Simulation summary

According to GGA-PBEsol, the (10-1) surface of NaCuO2 in C2/m has a specific surface energy of 0.28 J m-2. According to r²SCAN+rVV10, the rhombohedral InSBr(01-18) surface in R3m, rhombohedral (remark: may be polar) has a specific surface energy of 0.40 J m-2. According to r²SCAN, the tetragonal Rh2TiAl(112) surface in I4/mmm, tetragonal has a specific surface energy of 1.95 J m-2. At the r²SCAN level, the (001) surface of BaLa4Si3 in I4/mcm (remark: perhaps lowered by a distortion) shows a specific surface energy of 0.87 J m-2.